Calculated properties

Within DFT (r2SCAN), interstitial H near the a-Al2O3/a-InGaZnO4 interface (1.7 Å into the amorphous InGaZnO4 from interface 2, bonded to 1 O at charge +1, bonded to 1 In at charge -1) (remark: one site in one model; one charge is only metastable; the glass itself may hold the carrier; the same calculation in HSE06 missed its lab check) is found to have a trap energy ET − EV for the +1/-1 transition, with respect to the a-InGaZnO4 valence band of 2.38 eV.

Within hybrid DFT (HSE06), oxygen vacancy near the a-SiO2/a-InGaZnO4 interface (model 2) (6.6 Å into the amorphous InGaZnO4 from interface 1) (remark: one site in one model; the glass itself may hold the carrier; a nearby site is lower; a lower state of another sort isn't counted; a lower structure may be missing; this method missed its lab check) is found to have a trap energy ET − EV for the +2/0 transition, with respect to the a-InGaZnO4 valence band of 2.26 eV.